Crystal; Space group; System; Theory; Remark; Result
hydroxylated monoclinic HfO2(001), with 7.6 bridging OH per nm²; -; band of the O-H stretch of OH bonded to two Hf (one mode per cell) at the reacting site after the step O-H* + MoO2Cl2 → O-MoO2Cl* + HCl, 1.1 nm² cell; rev-vdW-DF2; the product may have lower forms; ⟨d⟩ of the stretching bonds 0.970 angstrom
cubic In1 Sb1; F-43m; sheared along [-1-12] on (111), cell otherwise free to relax; DFT-r2SCAN; -; "relative change in shear-plane spacing at 1.4% shear strain 0.0 %; relative change in shear-plane spacing at 3.5% shear strain 0.0 %; relative change in shear-plane spacing at 7% shear strain 0.1 %; relative change in shear-plane spacing at 10.5% shear strain 0.3 %; relative change in shear-plane spacing at 14% shear strain 0.5 %; relative change in shear-plane spacing at 17.5% shear strain 0.9 %"
amorphous gallium-zinc oxide (1:5 Ga:Zn); -; "O atom (neighbours Ga at 1.82 Å (which has 3 O), Zn at 1.92 Å (4 O), Zn at 1.96 Å (4 O); 3.21 Å from the defect) at an O vacancy holding one H (charge 0; as H on metal; the missing O was bonded to 1 Ga and 2 Zn; nearest metals Zn at 1.6 Å, Ga at 1.9 Å, Zn at 1.9 Å, Zn at 3.1 Å and Zn at 3.5 Å)"; LAK on r²SCAN geometries; "a learned potential made the glass; it may ionize in a larger cell; this form is never the stable one in HSE06"; "s-orbital spin population in the atom's PAW sphere 0.006 electrons; np↑ − np↓ within the atomic PAW sphere 0.065 electrons"
Ga2O3 in the amorphous phase; -; "Ga atom (bonded to 4 O; 2.97 Å from the defect) at an O vacancy (charge 0; the missing O was bonded to 3 Ga; nearest metals Ga at 2.1 Å, Ga at 2.1 Å, Ga at 2.3 Å, Ga at 3.0 Å and Ga at 3.2 Å)"; HSE06 on r²SCAN geometries; "such values missed their lab check; a learned potential made the glass"; ⁷¹Ga quadrupolar coupling constant C_Q -9.9 MHz
dimerized Ge(100)-(2×1) with one terminal Ge-H bond per dimer atom; -; etch step (*Ge)2(*GeH)Ge• + F2(g) → (*Ge)2(*GeH)GeF + F(g) (the dangling bond taking F from F2), 1.28 nm² surface cell; r²SCAN+rVV10; other bonds change too; vibrational zero-point energy of the separated products relative to that of the separated reactants -0.01 eV
amorphous GeSe; -; reaction Ge-Ge + NH3 → Ge-NH2 + H-Ge of one molecule with one Ge-Ge bond, at one 2.64 Å bond picked as typical, with the attacked Ge bonded to 2 Se and 1 Ge, and the leaving Ge to 2 Se and 2 Ge at angles of 109°, 111° and 131° to the bond, at the transition state; r²SCAN+rVV10; "a learned potential made the glass; other bonds change too"; "imaginary frequency (rest of the glass fixed) 531 cm⁻¹; attacked germanium to leaving germanium distance 3.23 angstrom; Ge(attacked)–N(molecule) distance 1.90 angstrom; distance of the transferred hydrogen atom from the molecule's nitrogen atom 1.61 angstrom; d(Ge_leaving–H_transferred) 1.62 angstrom"
the product complex of the gas-phase protolysis Rh(EtCp)(cod) + HI → Rh(cod)I + EtCpH; -; "singlet; EtCpH: 1-ethylcyclopentadiene, cod: 1,5-cyclooctadiene"; PBE0-D3(BJ)//ωB97X-D3(BJ); not checked against measurements; enthalpy change from the free reactants at 298 K -45.8 kJ/mol
cubic Co; Fm-3m; sheared along [11-2] on (111), cell otherwise free to relax; DFT-PBEsol; "not checked against measurements; approximate; only a few wavevectors were tested"; "Cauchy stress at the first lattice instability (soft-phonon type) 5.20 GPa; γ_eng at first instability 9.0 %"
cubic Mg1 O1; Fm-3m; F(O)-F(O) pair, charge +1, spin 1/2, about D2h symmetry, nucleus: Mg with 4 O at 2.02 to 2.09 Å, with the most spin, mean of 2 alike; DFT-HSE06; this charge is never the stable one; "²⁵Mg nuclear quadrupole coupling constant -5.20 MHz; quadrupole asymmetry parameter 0.65; atomic spin population (Voronoi partitioning) 0.145 electrons; s-orbital spin population in the atom's PAW sphere 0.032 electrons; Np↑ − Np↓ in the atom's PAW sphere 0.014 electrons; Nd↑ − Nd↓ in the atom's PAW sphere 0.003 electrons"
ordered Hf0.5Zr0.5O2; Pc; Y(Hf)-Sr(Hf) pair, polar orthorhombic phase, Hf and Zr in alternate (001) planes, charge 0, spin 1/2, about C1 symmetry, nucleus: Zr with 7 O at 2.08 to 2.30 Å, 2.11 Å from the atom with the most spin; DFT-HSE06; "a lower, rearranged state exists; the isotropic part is numerically unsure by about 3 MHz; the isotropic part lacks core polarization"; isotropic hyperfine parameter a for zirconium-91 11.7 MHz
α-cristobalite SiO2(101) with 4.9 Q3 silanols (single Si-OH) per nm²; -; "reaction O-H* + Ni(iPr-amd)2 → O-Ni(iPr-amd)* + HiPr-amd (first ligand exchange; iPr-amd = N,N'-diisopropylacetamidinato), 1.63 nm² surface cell"; ωB97M-V//r²SCAN+rVV10; not checked against measurements; "binding energy before reaction (negative if bound) -1.42 eV; reaction energy from separated reactants to separated products -0.41 eV; reaction energy for the lowest-energy site found, between separated reactants and separated products -0.70 eV"
gaseous MoO2(Me-amd); -; name: (N,N'-dimethylacetamidinato)dioxomolybdenum; binary-encounter-Bethe (BEB) theory on Hartree-Fock orbitals with an ωB97M-V threshold; not checked against measurements; "total ionisation cross section σ_ion for 8 eV electrons 0.0159 Å²; total ionisation cross section σ_ion for 10 eV electrons 0.177 Å²; total ionisation cross section σ_ion for 12 eV electrons 0.576 Å²; total ionisation cross section σ_ion for 15 eV electrons 1.80 Å²"
scission of the Si-N bond of Si(NH2)2F-N(SiH3)2 (a Si3N4 model cluster) by H2PO4⁻ in aqueous solution; -; with 3 extra explicit water molecules and 1 M etchant, via an associative route; ωB97M-V/SMD//B3LYP-D4; "this method missed its lab check; probably overstates the barrier, as another protonated group would leave first; ωB97M-V's Si-N barriers are far below those from measured etch rates"; "largest free energy barrier at 25 °C measured from the reactants or any preceding minimum 50.6 kJ/mol; log10 of the pseudo-first-order Eyring rate constant per bond in s⁻¹ at 25 °C and 1 mol/L etchant 3.9"
gas-phase dissociative ionization e⁻ + HfI(NMe2) → HfI + NMe2⁺ (rearranged) + 2 e⁻; -; -; PBE0-D3(BJ)//ωB97X-D3(BJ); not checked against measurements; thermodynamic energy threshold E_thr at 0 K 10.03 eV
zinc-blende InP; F-43m; Sn on In's site next to interstitial H, in its lowest form at each charge; DD-r²SCAN; -; "lowest principal elastic dipole moment at charge 0 (positive sign: defect expands the lattice) 2.0 eV; intermediate eigenvalue of the elastic dipole tensor in charge state 0 (positive for lattice expansion) 2.0 eV; largest principal value of the elastic dipole tensor in charge state 0 (positive for lattice expansion) 8.3 eV"
amorphous InGaZnO_x (In/Ga/Zn molar ratio 1/1/4); -; "O atom (bonded to 1 In, 1 Ga and 2 Zn; 3.53 Å from the defect) at interstitial H (charge -1; as H on metal; nearest metals Zn at 1.6 Å, Zn at 1.7 Å, Ga at 3.0 Å, Ga at 3.1 Å and Zn at 3.6 Å)"; LAK on r²SCAN geometries; "such values missed their lab check; a learned potential made the glass; usually not the lowest form at this charge"; NQCC C_Q for ¹⁷O 3.28 MHz
GaN in the P63mc structure containing 6.1×10²⁰ chlorine impurities per cubic centimeter on 1.39% of the nitrogen lattice positions; -; neutral dopants in a periodic supercell, undoped r2SCAN lattice parameters, without SOC; TASK on r²SCAN geometries; the same calculation in HSE06 missed its lab check; "computed shift in band-gap energy when the undoped host is given as many electrons, balanced by a uniform positive background charge -0.048 eV; increase in the optical gap ΔEg,opt (undoped host, equal electron density in jellium) 1.477 eV; electron optical effective mass (undoped host, same electron concentration, jellium background) 0.444 m₀; unscreened plasma energy ħω_p of the undoped host at the same electron density in jellium 1.95 eV"
gas-phase ion-pair formation e⁻ + SnMe(NMe2)2 → SnMe(NMe2)⁻ + NMe2⁺ (rearranged) + e⁻; -; -; ωB97M-V//ωB97X-D3(BJ); not checked against measurements; thermodynamic energy threshold E_thr at 0 K 6.33 eV
amorphous indium-zinc oxide (1:1 In:Zn); -; "In atom (bonded to 4 O; to 5 O without the defect; 2.65 Å from the defect) at an O vacancy (charge 0; the missing O was bonded to 3 In; nearest metals In at 2.0 Å, In at 2.3 Å, In at 2.6 Å, Zn at 3.2 Å and Zn at 3.3 Å)"; DFT-r2SCAN; "such values missed their lab check, which had only other elements; a learned potential made the glass; it may ionize in a larger cell"; "¹¹⁵In quadrupolar coupling constant C_Q -117 MHz; η (EFG) 0.32"
hydroxylated hexagonal La2O3(0001) surface with 10.0 OH/nm²; -; band of the O-H stretch of hydrogen-bonded OH bonded to two La (one mode per cell) at the reacting site before the step O-H* + HfCl4 → O-HfCl3* + HCl, cell area 1.2 nm²; rev-vdW-DF2; "not checked against measurements; one of several forms of this termination"; IR intensity per cell from the dynamic dipole normal to the surface 4.8 km/mol
CaMgSi2O6 glass; -; one H2O molecule, at one cell's bottleneck, in a ring of 4 Ca, 1 Si and 5 O atoms, centred 1.83 Å from the nearest atom of the undisturbed glass, closest contact H to O 1.47 Å; r²SCAN on r²SCAN+rVV10 geometries; "not checked against measurements; a learned potential made the glass; bonds of the glass change; for the intact gas, which may also react with the glass"; "Ea for permeation (highest transition state on the easiest route through the glass vs. the free gas) 0.51 eV; ETS − E_min for diffusion (TS: highest point of the easiest path through the glass, min: lowest-energy site) 1.34 eV"
4H-SiC(0001), with one OH on each top Si atom; -; "O atom (bonded to C and Al; accepting 2 H bonds from O) of intact adsorbed AlMe2(OiPr), coverage 1.02 per nm²"; r²SCAN+rVV10; an idealized termination; "O-C bond distance 1.45 angstrom; O-Al bond distance 1.79 angstrom; d_min(H···A) for H-bonds accepted from O 1.60 angstrom; height z (z = 0 at the top heavy atom of the adsorbate-free surface) 1.8 angstrom"
bixbyite In2O3; Ia-3; Ir on In's site, on the In site with 6 O neighbours at a mean 2.18 Å, net spin 2 μB at charge +2 and 1 μB at charge +1; HISS; such values missed their lab check; "reorganization energy in charge state +2, from the optimized geometry of charge state +1 0.84 eV; Huang–Rhys factor on the q = +2 potential energy surface, starting from the q = +1 structure 18; accepting-mode phonon energy ħΩ for charge state +2, along the +2/+1 configuration coordinate 42 meV; reorganization energy in charge state +1, from the optimized geometry of charge state +2 0.93 eV; Huang–Rhys factor on the q = +1 potential energy surface, starting from the q = +2 structure 20; accepting-mode phonon energy ħΩ for charge state +1, along the +2/+1 configuration coordinate 43 meV"
zinc blende GaAs; F-43m; V(As)-Zn(Ga) pair, spin-polarized, total moment 1 μB at charge state +1 and 0 μB at charge state 0, not the lowest-energy structure but a metastable one at charge state 0; DFT-r2SCAN; "one charge is never the lowest (negative U); one vibration describes it poorly; one charge would lose its carrier to a band; such values missed their lab check"; "accepting-mode phonon energy ħΩ for charge state +1, along the +1/0 configuration coordinate 9 meV; Huang–Rhys factor on the q = 0 potential energy surface, starting from the q = +1 structure 55; accepting-mode phonon energy ħΩ for charge state 0, along the +1/0 configuration coordinate 12 meV; PL band width W(0 K) for electron capture by the +1 state 0.14 eV"
2H-AlN; -; P(N), total magnetic moment 1 μB for q = +1 and 0 μB for q = 0; DFT-r2SCAN; -; "total mass-weighted distortion ΔQ (+1/0) 1.32 amu^½ Å; largest atomic displacement between the +1 and 0 charge states 0.18 angstrom"
α-AlF3(01-12) at the hexacoordinated surface site; -; ligand transfer F* + NbCl5 → Cl* + NbFCl4, which hands Cl to a top Al atom (originally bonded to 6 F), 1.92 nm² surface cell; RPBE//r²SCAN+rVV10; "r2SCAN+rVV10 missed its lab check on barriers; a higher saddle may lie on the way; a lower path may exist"; "activation energy from the adsorbed state 1.07 eV; energy of the transition state relative to the isolated reactants 0.87 eV; reverse activation barrier relative to the adsorbed products 0.97 eV"
gas-phase dissociation La(SiMe3)Cl2 → LaCl2 + SiMe3; -; -; B2GP-PLYP-D3(BJ)//ωB97X-D3(BJ); not checked against measurements; BDE(0 K) 2.37 eV
cubic Sc2O3; Ia-3; La migration by the vacancy mechanism, path: the lowest for long-range travel, on Sc's site, paired with a vacancy of Sc, charge -3; DFT-r2SCAN; "a rival form or path lies close; not checked against measurements"; "activation volume for migration (positive when the barrier increases with pressure) -3.9 Å^3; biaxial strain sensitivity of the activation energy for migration, (001) plane, tension positive, signed minimum over orientations 9 meV/%; maximum ∂Em/∂ε_biax over orientations, (001) plane, tensile strain positive 104 meV/%; minimum strain derivative of the migration barrier over orientations, uniaxial stress along [110] (tensile strain positive) -55 meV/%; highest change in migration barrier per unit tensile strain over all orientations, uniaxial stress along [110] 68 meV/%"
zinc blende ZnTe; -; P(Te)-Al(Zn) pair, charge 0, C3v symmetry, atom: the defect's Al, with 1 P and 3 Te as neighbours; DFT-r2SCAN; "the defect has a further local mode, which wasn't calculated; further local modes may be missing"; "highest single-atom vibrational wavenumber with all other atoms frozen 329 cm⁻¹; Einstein wavenumber along the intermediate principal axis (all other atoms fixed) 263 cm⁻¹; lowest vibrational wavenumber from the single-atom partial Hessian (all other atoms frozen) 263 cm⁻¹"
bare Mo(110); -; "band of the antisymmetric Mo-N stretch of NH bonded to two Mo and N (mixed with the skeletal bend at NH bonded to two Mo and N; Mo-N stretch of NH2 bonded to Mo and N; one mode per cell) at the reacting site after the step N2H4 → NHNH2* + H* (N2H4 dissociates at a bond to H), 1.1 nm² cell"; rev-vdW-DF2; "not checked against measurements; the product may have lower forms"; IR intensity per cell from the dynamic dipole normal to the surface 0.1 km/mol
amorphous indium-gallium oxide (3:1 In:Ga); -; "O atom (bonded to 3 In; 3.11 Å from the defect) at an O vacancy holding two H (charge 0; as two H on metals; the missing O was bonded to 4 In; nearest metals In at 2.2 Å, In at 2.2 Å, In at 2.2 Å, In at 2.4 Å and In at 3.7 Å)"; LAK on r²SCAN geometries; "such values missed their lab check; a learned potential made the glass"; NQCC C_Q for ¹⁷O 4.51 MHz
Ni(PF3)4 adsorbate on the NiSi(111) slab with mixed Ni–Si termination and a pre-existing I adlayer of 3.9 atoms/nm²; -; surface cell area 1.54 nm²; RPBE//rev-vdW-DF2; the same calculation in rev-vdW-DF2 missed its lab check on clean surfaces; "Ead (negative = bound) 0.30 eV; change in adsorption energy relative to the clean surface (positive = weaker binding) 0.05 eV"